r²SCAN+D3(BJ) gives the Li_Cu defect (4-fold site) in Sr2AgCu3As4 (space group C222, no. 21) (1 out of 9) a density of states N(E) averaged over approximately EF ± 0.4 eV of 0.320 states/eV per atom.

BEEF-vdW gives ScHf4N5 (space group C2/m, no. 12) a density of states N(E) averaged over approximately EF ± 0.4 eV of 0.270 states/eV per atom.

optB88-vdW predicts that the Vac_Sn^0 defect (site 1 of 2) in TaTi2Sn2Se10 (space group P3m1, no. 156) (simulation box of 45 atoms) has a density of states N(E) averaged over approximately EF ± 0.4 eV of 0.531 states/eV per atom.

OFR2 gives the Mo_Ta defect (next to 3 Ge, 5 Si, 2 Ta and 2 Ti) in ordered TaTi3Si2.5Ge1.5 (space group Pm, no. 6) (1 out of 4) a density of states N(E) averaged over approximately EF ± 0.4 eV of 0.586 states/eV per atom.